Computed values

Formula	Space group	System	measured	Method	Calculated band gap [eV]
Bi2ZrO4F2	P21/c	-	-	DFT-HSE06	4.37
K2TiMoN4	Pca21, #29	-	-	DFT-HSE06	2.70
YAgSnTe3	Imm2	-	-	HSEsol	1.01
RbLi2I2Br	P-4m2, #115	-	-	DD-r2SCANH with spin-orbit coupling	6.25
Al2SnTe	I-42d, #122	-	-	DFT-HSE06	1.65
CdIn2PbP4	I-42m, #121	non-spin-polarized	-	r2SCAN+rVV10	0.35
Pb5SnTe6	P-3m1, #164	-	-	vdW-DF-cx	0.57
Bi2FeCrO6	R3	-	Bi2FeCrO6 (phase not stated): band gap 1.5 eV (solar cell absorber, gap depends on Fe/Cr ordering)	DFT-HSE06	2.65
MgB2Se4	I-4	-	-	DD-r2SCANH with spin-orbit coupling	3.75
Ca2AgO3	P-1, #2	-	-	DFT-HSE06	1.84
Rb6SnI8	R-3, #148	-	-	DFT-HSE06	3.81
Ge3SiS8	P-4m2, #115	-	-	r2SCAN+rVV10	1.68
SnTa2O6	P-31m, #162	-	-	TASK	2.70
Ra4Sn	P4/nbm, #125	-	-	DFT-r2SCAN	0.00
Zn2InPSe2	P3m1, #156	-	-	DD-r2SCANH with spin-orbit coupling	2.04
NaBi3	Pm-3m	-	-	r2SCAN+rVV10	0.00